Simulation summary

AgZrF₆ in P1̄, triclinic by r2SCAN => closest Zr–F contact distance 1.98 angstrom, closest Ag–F contact distance 2.11 angstrom
SrCuBi in P-6m2 by r2SCAN+rVV10 => closest Cu–Bi contact distance 2.63 angstrom, closest Sr–Cu contact distance 3.49 angstrom